- Ag₂Cu₇Pt₃ in P4̄m2: DFT (PBEsol) average volume per atom 13.2 A^3/atom
- Ga5Al5C6N2 in P3m1: DFT (PBEsol) average volume per atom 11.7 A^3/atom